PdSrO3 in P63mc by GGA-PBEsol => mh* (harmonic average over directions) 2.344 mₑ, G_VRH 18.79 GPa, E_Hill 51.72 GPa, C11 114.8 GPa, C12 36.14 GPa
Cd2Mg2SeTe3 in Fmm2 by GGA-PBEsol => mh* (harmonic average over directions) 0.302 mₑ, G_VRH 13.26 GPa, E_Hill 35.92 GPa, Poisson's ratio (Hill) 0.355, polycrystalline P-wave velocity 3.514 km s⁻¹
Mg6ZnS2Se5 in R3m by GGA-PBEsol => mh* (harmonic average over directions) 0.489 mₑ, G_VRH 17.15 GPa, E_Hill 46.38 GPa, C11 80.70 GPa, C12 39.98 GPa
AuCaSrP in F-43m by GGA-PBEsol => mh* (harmonic average over directions) 0.129 mₑ, G_VRH 29.00 GPa, E_Hill 74.07 GPa, C11 118.8 GPa, C12 23.72 GPa
TaLi3Te4 in P-43m by r2SCAN meta-GGA => mh* (harmonic average over directions) 1.190 mₑ
Rb4PdPtH4 in Cmmm by r2SCAN meta-GGA => mh* (harmonic average over directions) 0.697 mₑ
Cd2ZnBeSeTe3 in Amm2 by GGA-PBEsol => mh* (harmonic average over directions) 0.192 mₑ, G_VRH 20.83 GPa, E_Hill 54.90 GPa, maximum zone-centre phonon frequency ω_max of the modelled cell 448.7 1/cm, mixing energy relative to BeZn3SeTe3 and BeCd3SeTe3 in the Amm2 structure 8.050 meV/atom, Poisson's ratio (Hill) 0.318
La2Al2Se3S in Pm by vdW-DF-C09 => mh* (harmonic average over directions) 0.509 mₑ
ZrAg2Cl6 in R-3 by rVV10 (remark: doubtful) => mh* (harmonic average over directions) 2.097 mₑ
Zn5MgS6 in Pmm2 by r2SCAN meta-GGA => mh* (harmonic average over directions) 0.452 mₑ
vacancy-ordered double perovskite cesium hexabromozirconate by rev-vdW-DF2 (remark: doubtful) => mh* (harmonic average over directions) 1.214 mₑ
ordered AlP0.6Sb0.4 in R3m by mBEEF => mh* (harmonic average over directions) 0.310 mₑ
InBaLiSb2 in I-4m2 by MGGAC => mh* (harmonic average over directions) 0.186 mₑ
SnPb2SSe2 in P-3m1 by r2SCAN meta-GGA (remark: doubtful: the gap is so narrow that the bands may be inverted) => mh* (harmonic average over directions) 0.101 mₑ
NbNa2O3F in I4mm by r2SCAN meta-GGA => mh* (harmonic average over directions) 1.611 mₑ
Sn2ZnCdAs4 in I-4 by TASK => mh* (harmonic average over directions) 0.095 mₑ